DFT results

gaseous C5F10O⁺, doublet, cation of: perfluoro(3-methyl-2-butanone); ωB97X-D3(BJ); highest Hirshfeld spin population on one F atom 0.06; lowest Hirshfeld spin population on one C atom 0.01; highest Hirshfeld spin population on one C atom 0.14; Hirshfeld spin population on the O atom 0.45
gaseous MoF5(OH)⁻, doublet, anion of: pentafluoro(hydroxo)molybdenum; ωB97X-D3(BJ); highest Hirshfeld spin population on one F atom 0.06; Hirshfeld spin population on the hydroxo ligand 0.04
gaseous ZrF4(NCMe)⁻, doublet, anion of: (acetonitrile)tetrafluorozirconium; ωB97X-D3(BJ); highest Hirshfeld spin population on one F atom 0.01; Hirshfeld spin population on the acetonitrile ligand 0.88
gaseous TaF5(PH3)⁻, doublet, anion of: pentafluoro(phosphine)tantalum; ωB97X-D3(BJ); highest Hirshfeld spin population on one F atom 0.06; Hirshfeld spin population on the phosphine ligand 0.18
gaseous WF5(OEt)⁻, doublet, anion of: ethoxopentafluorotungsten; ωB97X-D3(BJ); highest Hirshfeld spin population on one F atom 0.05; Hirshfeld spin population on the ethoxo ligand 0.00
gaseous SiF3(O2CH)⁻, doublet, anion of: trifluoro(formato)silane; ωB97X-D3(BJ); highest Hirshfeld spin population on one F atom 0.01; Hirshfeld spin population on the formato ligand 0.95
gaseous NbF5(AsH3)⁻, doublet, anion of: (arsine)pentafluoroniobium; ωB97X-D3(BJ); highest Hirshfeld spin population on one F atom 0.06; Hirshfeld spin population on the arsine ligand 0.04
gaseous HfF4(PMe3)⁺, doublet, cation of: tetrafluoro(trimethylphosphine)hafnium; ωB97X-D3(BJ); highest Hirshfeld spin population on one F atom 0.02; Hirshfeld spin population on the trimethylphosphine ligand 0.88
gaseous MoF5(NCO)⁻, doublet, anion of: pentafluoro(isocyanato)molybdenum; ωB97X-D3(BJ) (remark: a structure keeps a stray imaginary mode); highest Hirshfeld spin population on one F atom 0.05; Hirshfeld spin population on the isocyanato ligand 0.06
gaseous n-C3F7I⁻, doublet, anion of: heptafluoro-1-iodopropane; ωB97X-D3(BJ); highest Hirshfeld spin population on one F atom 0.05; lowest Hirshfeld spin population on one C atom 0.02; highest Hirshfeld spin population on one C atom 0.45; Hirshfeld spin population on the I atom 0.37
gaseous MoF3Cl3⁻, doublet, anion of: trichlorotrifluoromolybdenum; ωB97X-D3(BJ); highest Hirshfeld spin population on one F atom 0.07; Hirshfeld spin population on each Cl atom 0.05
gaseous ZrF4(thf)⁻, doublet, anion of: tetrafluoro(tetrahydrofuran)zirconium; ωB97X-D3(BJ) (remark: the ion is at best metastable); highest Hirshfeld spin population on one F atom 0.04; Hirshfeld spin population on the tetrahydrofuran ligand 0.04
gaseous NbF5(CO)⁻, doublet, anion of: carbonylpentafluoroniobium; ωB97X-D3(BJ); highest Hirshfeld spin population on one F atom 0.06; Hirshfeld spin population on the carbonyl ligand 0.26
gaseous GeF4(NMe3)⁻, doublet, anion of: tetrafluoro(trimethylamine)germanium; ωB97X-D3(BJ); highest Hirshfeld spin population on one F atom 0.13; Hirshfeld spin population on the trimethylamine ligand 0.1
gaseous SnF3Br⁻, doublet, anion of: bromotrifluorotin; ωB97X-D3(BJ); highest Hirshfeld spin population on one F atom 0.13; Hirshfeld spin population on the Br atom 0.29
gaseous ZrF4(C2H4)⁻, doublet, anion of: (ethylene)tetrafluorozirconium; ωB97X-D3(BJ); highest Hirshfeld spin population on one F atom 0.02; Hirshfeld spin population on the ethylene ligand 0.71
gaseous MoF5(NH2)⁺, doublet, cation of: amidopentafluoromolybdenum; ωB97X-D3(BJ); highest Hirshfeld spin population on one F atom 0.01; Hirshfeld spin population on the amido ligand 0.95
gaseous CF3CHFCHF2⁺, doublet, cation of: 1,1,1,2,3,3-hexafluoropropane; ωB97X-D3(BJ); highest Hirshfeld spin population on one F atom 0.13; lowest Hirshfeld spin population on one CH group 0.28; highest Hirshfeld spin population on one CH group 0.35; Hirshfeld spin population on the C atom that bears no H 0.03
gaseous SnF4(NMe3)⁻, doublet, anion of: tetrafluoro(trimethylamine)tin; ωB97X-D3(BJ); highest Hirshfeld spin population on one F atom 0.12; Hirshfeld spin population on the trimethylamine ligand 0.1
gaseous C6F12O⁻, doublet, anion of: perfluoro(2-methyl-3-pentanone); ωB97X-D3(BJ); highest Hirshfeld spin population on one F atom 0.04; lowest Hirshfeld spin population on one C atom 0.01; highest Hirshfeld spin population on one C atom 0.35; Hirshfeld spin population on the O atom 0.40
gaseous TaF5(NH3)⁻, doublet, anion of: amminepentafluorotantalum; ωB97X-D3(BJ); highest Hirshfeld spin population on one F atom 0.06; Hirshfeld spin population on the ammine ligand 0.04